Simulation summary

Crystal	Symmetry	System	Theory	Result	measured
Ti2IrAl3	Cmmm	-	r²SCAN	ΔE_f -0.67 eV atom⁻¹	-
yttrium rhenium platinum silicide Y2RePt3Si4	P-4m2, no. 115	-	HISS	cell volume per atom 16.8 A^3/atom	-
β-carborundum	-	(111) plane strained biaxially by -1%	AM05	effective mass of electrons 0.28 mₑ	unstrained SiC (zincblende, F-43m): electron mass 0.31 m_e
intermetallic Mn3Zn11	Immm, no. 71	(001) plane strained biaxially by -1%	optPBE-vdW	calculated band gap 0.00 eV	-